{"formula": "Ga₃Ni₂", "sg": "P-3m1", "xc": "DFT-r2SCAN", "states at the Fermi level per eV per atom of its element (Ni 3d)": 0.32, "states at the Fermi level per eV per atom of its element (Ga 4s)": 0.030, "states at the Fermi level per eV per atom of its element (Ga 4p)": 0.16}
{"formula": "YScI6", "sg": "C2", "xc": "r2SCAN+rVV10 shifted to the HSE06 gap", "onset of direct absorption at 1 per μm [eV]": 3.37, "calculated onset above band gap [eV]": 0.23, "onset of direct absorption at 10 per μm [eV]": 3.49, "direct absorption at 589 nm [per μm]": 0.00, "efficiency of an ideal solar cell 0.5 μm thick by direct absorption [%]": 1.9}
{"formula": "Sr4GaAs4", "sg": "P42/nmc", "xc": "r2SCAN+rVV10", "electrons per atom (filled shells, Ga 4s)": 1.1, "band centre from the Fermi level (filled shells, Ga 4s) [eV]": -7.02, "electrons per atom (filled shells, Ga 4p)": 2.1, "electrons per atom (filled shells, As 4s)": 1.7, "band centre from the Fermi level (filled shells, As 4s) [eV]": -9.63, "electrons per atom (filled shells, As 4p)": 4.5}
{"formula": "CoFe₃Y₂", "sg": "R-3m", "xc": "DFT-r2SCAN", "quadrupole coupling size (Co) [MHz]": 35.0, "highest NQR line (Co) [MHz]": 7.49}
{"formula": "AgPt₄Sr₂Ge₃", "sg": "P-4m2", "xc": "DFT-r2SCAN", "interband ε2 (0.5 eV)": 69, "interband ε2 (0.75 eV)": 39, "interband ε2 (1 eV)": 28, "interband ε2 (1.25 eV)": 18, "interband ε2 (1.5 eV)": 17, "interband ε2 (2 eV)": 10}
{"formula": "In₄Pt₄Ba", "sg": "P4₂/nmc", "xc": "DFT-r2SCAN", "field gradient Vzz (Ba) [×10²¹ V/m²]": -6.50, "field gradient's asymmetry (Ba)": 0.00, "quadrupole coupling size (Ba) [MHz]": 37.1, "highest NQR line (Ba) [MHz]": 18.5, "field gradient Vzz (In) [×10²¹ V/m²]": 4.89, "field gradient's asymmetry (In)": 0.49}
{"formula": "PtHg", "sg": "P4/mmm", "xc": "DFT-r2SCAN", "electrons per atom (filled shells, Pt 5d)": 9.3, "band centre from the Fermi level (filled shells, Pt 5d) [eV]": -2.68, "electrons per atom (filled shells, Hg 5d)": 9.9, "band centre from the Fermi level (filled shells, Hg 5d) [eV]": -7.71}
{"formula": "TiAs", "sg": "P6₃/mmc", "xc": "DFT-r2SCAN", "permittivity at 633 nm (ε1)": 3.3, "permittivity at 633 nm (ε2)": 16}